Calculated properties

formula  symmetry  case  method  remark  result
monoclinic Mg₆CoNi₂  P2  -  LDA  -  electronic DOS in a window of about ±0.4 eV centered on the Fermi energy 0.696 states/eV per atom; maximum site-projected spin moment 0.001 μB
tetragonal Sr₂HfFeO₆  P4/mmm  using the Sr₂RuFeO₆ cell parameters  PBEsol  -  mean nearest-neighbour (NN) spacing 2.048 Å; average Hf-site bond length (6 nearest neighbors) 1.991 Å
trigonal W₃TaS₅Se₃  P3m1  -  rev-vdW-DF2  -  electronic DOS in a window of about ±0.4 eV centered on the Fermi energy 0.224 states/eV per atom
rhombohedral Co₃Cu₃Sn₂  R3m  -  LDA  -  net magnetization 0.38 μB/atom
zinc blende gallium bismuthide  F4̄3m  -  SCAN  -  mean atomic volume 31.5 Å^3/atom
monoclinic NbPtS₂Se₂  C2/m  using the TiPtS₂Se₂ cell parameters  rVV10  -  mean nearest-neighbour (NN) spacing 2.509 Å; average Nb-site bond length (6 nearest neighbors) 2.578 Å
C15 TaV₂  Fd3̄m  -  PBEsol  -  electronic DOS in a window of about ±0.2 eV centered on the Fermi energy 1.292 states/eV per atom
trigonal Ge₃C  P3m1  -  PET-OMAD-S (machine-learned potential)  -  mean atomic volume 16.8 Å^3/atom
orthorhombic CaTi₂O₅  Pmmn  -  PBE  doubtful  harmonic average of the effective mass of holes over crystal directions 1.960 m₀
Nb4AlTe8  F-43m  -  rev-vdW-DF2  doubtful  electronic DOS in a window of about ±0.4 eV centered on the Fermi energy 0.544 states/eV per atom
orthorhombic ordered In₀.₇₅Ga₀.₂₅As  Pmm2  (001)-plane biaxial strain: -1%  PBEsol  -  a 4.183 Å; b-axis lattice constant 8.390 Å; lattice constant c 6.041 Å; ρ_calc 5.591 g cm⁻³; mean nearest-neighbour (NN) spacing 2.542 Å; minimum distance from Ga to its nearest neighbors 2.467 Å
orthorhombic LiBiZr₂Se₆  Pmm2  pressure: 1 GPa  LDA  doubtful: the gap is so narrow that the bands may be inverted  harmonic average of the effective mass of holes over crystal directions 0.596 m₀